{"formula": "Ru(0001) surface reaction CpH_ads → Cp_ads + H_ads", "xc": "rev-vdW-DF2", "dTS(C-H), breaking bond [Å]": 1.49, "ν‡ (magnitude of the imaginary frequency, fixed slab) [cm-1]": 937, "transition-state net Bader charge of the adsorbate [e]": -0.34, "zero-point vibrational energy correction to the forward reaction barrier [eV]": -0.13}
{"formula": "H loss from cyclo[C(CHC)CCCHCHCH]* to the surface, giving cyclo[C(CC)CCCHCHCH]* + H*, on Mo(321)", "xc": "rev-vdW-DF2", "dTS(C-H), breaking bond [Å]": 1.68, "ν‡ (magnitude of the imaginary frequency, fixed slab) [cm-1]": 897, "transition-state net Bader charge of the adsorbate [e]": -2.66, "zero-point vibrational energy correction to the forward reaction barrier [eV]": -0.15}
{"formula": "H-transfer step from adsorbed CCHCHCHC(C)O to the Ir(211) surface, CCHCHCHC(C)O* → CCHCHCC(C)O* + H*", "xc": "rev-vdW-DF2", "dTS(C-H), breaking bond [Å]": 1.43, "ν‡ (magnitude of the imaginary frequency, fixed slab) [cm-1]": 785, "transition-state net Bader charge of the adsorbate [e]": -0.83, "zero-point vibrational energy correction to the forward reaction barrier [eV]": -0.15}
{"formula": "surface reaction CH₃C(O)CHC(CH₂)O(ads) + O(ads) → CH₂C(O)CHC(CH₂)O(ads) + OH(ads) on Rh(211)", "xc": "rev-vdW-DF2", "remark": "the barrier may be too low, as DFT didn't follow the whole path", "dTS(C-H), breaking bond [Å]": 1.49, "dTS(H-O), forming bond [Å]": 1.15, "ν‡ (magnitude of the imaginary frequency, fixed slab) [cm-1]": 973, "transition-state net Bader charge of the adsorbate [e]": -1.29, "zero-point vibrational energy correction to the forward reaction barrier [eV]": -0.13}